First-principles data

| formula | space group | system | method | density of states within about 0.4 eV of the Fermi level [states/eV per atom] |
|---|---|---|---|---|
| TaNbAsP | Imm2 | - | optB88-vdW | 0.222 |
| Sn₄As₃P | Pm-3m | neutral As_Sn (next to 6 As), simulation box of 32 atoms | DFT (PBE) | 0.368 |
| Pt₂Sr | Fd-3m | - | SCAN | 0.551 |
| NiPt₃Si₄ | Pm | - | DFT (r2SCAN) | 0.259 |